First-principles data

tetragonal Ba₂Cu₂LaO₈Ta (P4/mmm), substitutional silver impurity at the copper site, 1 out of 4 by DFT-PBEsol -> substitution energy 1.07 eV
tetragonal Al₂In₂KNa₃ (P4̄m2), substitutional thallium impurity at the indium site (site 2 of 2), 1 out of 8 by PBE+D3 -> substitution energy 0.08 eV